NiGa3(NO2)4(NO3)16 [P1], (10-1) surface
functional: r2SCAN+rVV10
remark: may be polar
specific surface energy: 0.2 J/m²

Y₂Zr₃Ge₄ [P2₁/c, No. 14]
functional: r²SCAN
magnetization M: 0.0 μB/atom

WCo [P63/mmc], (10-12) surface, no spin
functional: GGA-PBEsol
specific surface energy: 3.6 J/m²

SnSi₇ [P4̄3m, No. 215], (100)-oriented surface
functional: r²SCAN
specific surface energy: 1.4 J/m²